With r²SCAN+rVV10, we obtain for the band of the Si-O stretch of OH bonded to Si (mixed with the motion of the slab's own bonds; the lower in wavenumber of 2 such; one mode per cell) at the reacting site before the step O-H* + SiHCl3 → O-SiHCl2* + HCl on amorphous SiO2 with 4.1 OH per nm² (1.5 nm² cell) (remark: one small patch, and a learned potential made the glass) a mean bond distance of the stretching bonds of 1.633 Å and a k_∥ (Cartesian, interatomic, along the bond) of 25.9 eV/Å².